Simulation summary

Q: What does r2SCAN+rVV10 give for Zr0.31Hf0.28Ta0.23Ti0.18O2.12 glass (remark: a learned potential made the glass)?
A: The minimum thermal conductivity at 300 K (Cahill-Pohl model) is 0.93 W/(m K), the Cahill-Pohl minimum thermal conductivity at high temperature is 1.0 W/(m K), the longitudinal speed of sound is 4.93 km s⁻¹ and the v_T is 2.54 km s⁻¹.

Q: What does r2SCAN+rVV10 give for silicon-nitrogen-hydrogen glass (30 at.% Si, 39 at.% N and 31 at.% H, 2.412 g/cm3) (remark: a learned potential made the glass)?
A: The minimum thermal conductivity at 300 K (Cahill-Pohl model) is 1.5 W/(m K), the Cahill-Pohl minimum thermal conductivity at high temperature is 2.0 W/(m K), the longitudinal speed of sound is 7.79 km s⁻¹ and the v_T is 4.52 km s⁻¹.

Task: estimate the r2SCAN+rVV10 result for Hf0.4Ba0.34La0.26O1.53 glass (remark: a learned potential made the glass).
Answer: minimum thermal conductivity at 300 K (Cahill-Pohl model) 0.63 W/(m K), Cahill-Pohl minimum thermal conductivity at high temperature 0.67 W/(m K), longitudinal speed of sound 3.93 km s⁻¹ and v_T 1.99 km s⁻¹

Task: estimate the r2SCAN+rVV10 result for Te0.58Se0.26As0.16 glass (remark: a learned potential made the glass; its conductivities tend to be high).
Answer: minimum thermal conductivity at 300 K (Cahill-Pohl model) 0.23 W/(m K), Cahill-Pohl minimum thermal conductivity at high temperature 0.23 W/(m K), longitudinal speed of sound 2.13 km s⁻¹ and v_T 1.13 km s⁻¹

Task: estimate the r2SCAN+rVV10 result for amorphous Sb19S43Se38 (remark: a learned potential made the glass; its conductivities tend to be high).
Answer: minimum thermal conductivity at 300 K (Cahill-Pohl model) 0.27 W/(m K), Cahill-Pohl minimum thermal conductivity at high temperature 0.28 W/(m K), longitudinal speed of sound 2.26 km s⁻¹ and v_T 1.21 km s⁻¹

Task: estimate the r2SCAN+rVV10 result for Si0.58Al0.3Zr0.12O1.85 glass (remark: a learned potential made the glass).
Answer: minimum thermal conductivity at 300 K (Cahill-Pohl model) 1.0 W/(m K), Cahill-Pohl minimum thermal conductivity at high temperature 1.2 W/(m K), longitudinal speed of sound 5.74 km s⁻¹ and v_T 3.33 km s⁻¹

Task: estimate the r2SCAN+rVV10 result for Zn0.65Mg0.21Ga0.07W0.07O1.18 glass (remark: a learned potential made the glass).
Answer: minimum thermal conductivity at 300 K (Cahill-Pohl model) 0.98 W/(m K), Cahill-Pohl minimum thermal conductivity at high temperature 1.1 W/(m K), longitudinal speed of sound 5.25 km s⁻¹ and v_T 2.58 km s⁻¹

Task: estimate the r2SCAN+rVV10 result for Se0.85Ge0.1Ga0.05 glass (remark: a learned potential made the glass; its conductivities tend to be high).
Answer: minimum thermal conductivity at 300 K (Cahill-Pohl model) 0.24 W/(m K), Cahill-Pohl minimum thermal conductivity at high temperature 0.24 W/(m K), longitudinal speed of sound 2.06 km s⁻¹ and v_T 1.12 km s⁻¹

Q: What does r2SCAN+rVV10 give for amorphous Ti81Hf11Bi8 oxide (remark: a learned potential made the glass)?
A: The minimum thermal conductivity at 300 K (Cahill-Pohl model) is 1.1 W/(m K), the Cahill-Pohl minimum thermal conductivity at high temperature is 1.3 W/(m K), the longitudinal speed of sound is 5.83 km s⁻¹ and the v_T is 3.09 km s⁻¹.

Task: estimate the r2SCAN+rVV10 result for Se0.42Ge0.3Si0.28 glass (remark: a learned potential made the glass; its conductivities tend to be high).
Answer: minimum thermal conductivity at 300 K (Cahill-Pohl model) 0.47 W/(m K), Cahill-Pohl minimum thermal conductivity at high temperature 0.49 W/(m K), longitudinal speed of sound 3.55 km s⁻¹ and v_T 2.05 km s⁻¹

Q: What does r2SCAN+rVV10 give for amorphous Ge31As25Sb13Te31 (remark: a learned potential made the glass; its conductivities tend to be high)?
A: The minimum thermal conductivity at 300 K (Cahill-Pohl model) is 0.33 W/(m K), the Cahill-Pohl minimum thermal conductivity at high temperature is 0.34 W/(m K), the longitudinal speed of sound is 2.75 km s⁻¹ and the v_T is 1.53 km s⁻¹.

Task: estimate the r2SCAN+rVV10 result for O-La-Si glass (18.2 at.% La and 18.2 at.% Si, balance O) (remark: a learned potential made the glass).
Answer: minimum thermal conductivity at 300 K (Cahill-Pohl model) 0.83 W/(m K), Cahill-Pohl minimum thermal conductivity at high temperature 0.91 W/(m K), longitudinal speed of sound 4.80 km s⁻¹ and v_T 2.44 km s⁻¹